Task: estimate the DFT-r2SCAN result for a neutral Ge-on-Au antisite (site 3 of 3) in Ba2Au4AlGe3 [P-4m2] (30-atom cell).
Answer: density of states within about 0.4 eV of the Fermi level 0.404 states/eV per atom

Q: What does DFT-HSE06 give for Ti on the Cr site in trigonal YCr2O6 [P-31m, No. 162] (on 1 of 6 sublattice sites)?
A: The density of states within about 0.4 eV of the Fermi level is 0.113 states/eV per atom, the spin polarisation near the Fermi level is 100 %, the net spin moment of the cell is 7 μB and the largest spin moment on one atom is 1.582 μB.

Q: What does DFT-HSE06 give for K on the Sr site in cubic BaSrMgTaO6 [F-43m, No. 216] (on 1 of 4 sublattice sites)?
A: The density of states within about 0.4 eV of the Fermi level is 0.545 states/eV per atom.

Q: What does DFT-HSE06 give for Ca5In [P4/mmm]?
A: The density of states within about 0.4 eV of the Fermi level is 0.711 states/eV per atom.

Q: What does DFT (LDA) give for a neutral Ge vacancy (site 9 of 11) in Sn4Ge11Si [P3m1] (48-atom cell) (remark: doubtful: a label or description may not fit the structure that was computed)?
A: The density of states within about 0.4 eV of the Fermi level is 0.177 states/eV per atom.

Task: estimate the DFT-r2SCAN result for W substituting for Zr in C15 ZrCo2 [Fd-3m] (1 in 8).
Answer: density of states within about 0.4 eV of the Fermi level 1.262 states/eV per atom

Q: What does HISS give for Y on the Ta site in AlB2-type tantalum diboride (doped with 12.5% yttrium)?
A: The density of states within about 0.4 eV of the Fermi level is 0.249 states/eV per atom.

Task: estimate the DFT (LDA) result for Ba on the Sr site in tetragonal Sr2Au3Zn4Sn [P-4m2, No. 115] (doped with 25% barium).
Answer: density of states within about 0.4 eV of the Fermi level 0.467 states/eV per atom

Q: What does DFT-HSE06 give for cubic Mo6IrCu [Pm-3, No. 200]?
A: The density of states within about 0.4 eV of the Fermi level is 0.844 states/eV per atom.

Q: What does r²SCAN+SOC give for a neutral vacancy on the Ag sublattice in Heusler ScAg2In (64-site supercell) (remark: doubtful)?
A: The density of states within about 0.4 eV of the Fermi level is 0.434 states/eV per atom.

Task: estimate the DFT (LDA) result for hexagonal InSb2 [P6/mmm, No. 191].
Answer: density of states within about 0.4 eV of the Fermi level 0.530 states/eV per atom

Q: What does HSEsol give for L12 VRh3?
A: The density of states within about 0.4 eV of the Fermi level is 0.409 states/eV per atom.